hexagonal La2O3 [P-3m1], Al on La's site next to Hf on La's site, charge +1 / r2SCAN meta-GGA / q$_{Bader}$(O) for one atom 3.8 Å from the defect center -1.41 e / avg. Bader charge (2 La sites, 4.2 Å from defect center) 2.09 e / avg. Bader charge (2 O sites, 4.4 Å from defect center) -1.38 e / q$_{Bader}$(La) for one atom 4.9 Å from the defect center 2.09 e / q$_{Bader}$(O) for one atom 5.3 Å from the defect center -1.40 e
α-cristobalite SiO2(101) with 4.9 single silanols per nm², O atom (in GeH3O3; bonded to O and Ge) of the adsorbed product of the step O-GeH3* + O3 → O-GeH2(OOOH)* (earlier: Ge2H6 binds at O-H and loses GeH3 as GeH4; GeH3 = germyl), coverage 0.61 per nm² / r2SCAN on r2SCAN+rVV10 geometries (remark: the product may have lower forms) / ground-state Bader charge of O -0.61 e / Bader charge on core-ionised O, counting the hole's positive charge -0.34 e / number of electrons gained by the adsorbate on core-hole formation from Bader analysis, which overestimates the charge transfer 0.13
monoclinic ZrO2 [P21/c], Ga on Zr's site next to Ge on Zr's site, charge -1 / r2SCAN meta-GGA / q$_{Bader}$(O) for one atom 1.2 Å from the defect center -1.30 e / avg. Bader charge (2 O sites, 2.1 Å from defect center) -1.29 e / q$_{Bader}$(O) for one atom 2.4 Å from the defect center -1.29 e / q$_{Bader}$(O) for one atom 2.7 Å from the defect center -1.34 e / avg. Bader charge (2 O sites, 2.9 Å from defect center) -1.34 e / q$_{Bader}$(Zr) for one atom 3.0 Å from the defect center 2.67 e
α-Al2O3 [R-3c], Ca on Al's site next to F on O's site, charge 0, atom: O with 3 Al at 1.78 to 1.92 Å and 1 Ca at 2.06 Å, 2.1 Å from the defect / r2SCAN meta-GGA / ground-state Bader charge of O -1.62 e / shift in the QTAIM atomic charge of O from its value in the defect-free crystal 0.05 e
ZnO(0001) (wurtzite, hydroxylated, 5.6 bridging OH/nm²), surface O atom (bonded to 2 Zn, and to Sn of the adsorbate; 0.2 Å above the adsorbate-free surface's top heavy atom) beside the adsorbed product of the step O-Sn(OMe)3* + H2O → O-Sn(OH)(OMe)2* + MeOH (earlier: Sn(OMe)4 monomer binds at O-H and loses OMe as MeOH), coverage 0.92 per nm² / r2SCAN on r2SCAN+rVV10 geometries (remark: the slab has an unscreened polarization field; the product may have lower forms) / ground-state Bader charge of O -1.25 e / Bader charge on core-ionised O, counting the hole's positive charge -0.78 e
baddeleyite-type HfO$_{2}$, ($\mathrm{La_{Hf}}$–$\mathrm{Li_{i}}$) defect complex, charge 0 / r2SCAN meta-GGA / q$_{Bader}$(O) for one atom 2.9 Å from the defect center -1.34 e / q$_{Bader}$(O) for one atom 3.1 Å from the defect center -1.35 e / avg. Bader charge (2 O sites, 3.3 Å from defect center) -1.33 e / q$_{Bader}$(O) for one atom 3.5 Å from the defect center -1.39 e / q$_{Bader}$(O) for one atom 3.6 Å from the defect center -1.29 e / q$_{Bader}$(O) for one atom 3.8 Å from the defect center -1.35 e
pristine bixbyite-type In$_{2}$O$_{3}$(111), surface O atom (bonded to H and 3 In; 0.1 Å above the adsorbate-free surface's top heavy atom) beside reacted H2O2 (split into HO2 (on In) and H (on O)), coverage 0.56 per nm² / r2SCAN on r2SCAN+rVV10 geometries (remark: other products may be lower) / ground-state Bader charge of O -1.32 e / Bader charge on core-ionised O, counting the hole's positive charge -0.87 e
bare β-Ga2O3(010), surface O atom (bonded to 2 Ga, and to Hf of the adsorbate; 0.1 Å below the adsorbate-free surface's top heavy atom; one of 2 alike) beside intact adsorbed HfCp(NMe2)3, coverage 0.73 per nm² / r2SCAN on r2SCAN+rVV10 geometries (remark: the surface is metastable, as it has a lower form; partly dissociated, with a bond stretched by over 18%; a bond of the surface opens) / ground-state Bader charge of O -1.28 e / Bader charge on core-ionised O, counting the hole's positive charge -0.78 e / difference between the highest and lowest initial-state O 1s shifts of like atoms 0.14 eV
cubic Y2O3 [Ia-3], Zr on Y's site next to Zr on Y's site, charge 0, on the Y site with 6 O at 2.25 to 2.33 Å / r2SCAN meta-GGA / q$_{Bader}$(O) for one atom 3.7 Å from the defect center -1.46 e / q$_{Bader}$(O) for one atom 3.9 Å from the defect center -1.45 e / avg. Bader charge (2 Y sites, 4.0 Å from defect center) 2.20 e / q$_{Bader}$(O) for one atom 4.4 Å from the defect center -1.45 e
anatase TiO$_{2}$(001) hydroxylated to 4.7 terminal OH groups/nm², surface O atom (bonded to H and 2 Ti; 1.3 Å below the adsorbate-free surface's top heavy atom) beside intact adsorbed Si(nPr)Cl3, coverage 0.78 per nm² / r2SCAN on r2SCAN+rVV10 geometries (remark: the real surface's full reconstruction is left out) / ground-state Bader charge of O -1.26 e / Bader charge on core-ionised O, counting the hole's positive charge -0.84 e
Si(111), with one CH3 on each top Si atom, O atom (in HO2Ru; bonded to Ru) of reacted RuO4 (split into HORu (with H from the slab, on C) and 3 × O (on Si)), coverage 0.87 per nm² / r2SCAN on r2SCAN+rVV10 geometries (remark: other products may be lower) / ground-state Bader charge of O -0.70 e
rhombohedral LaAlO3 [R-3c], N on O's site next to a vacancy of O, charge +1, atom: O with 2 Al at 1.77 to 1.89 Å and 4 La at 2.55 to 2.90 Å, 3.8 Å from the defect / r2SCAN meta-GGA / ground-state Bader charge of O -1.58 e / shift in the QTAIM atomic charge of O from its value in the defect-free crystal -0.03 e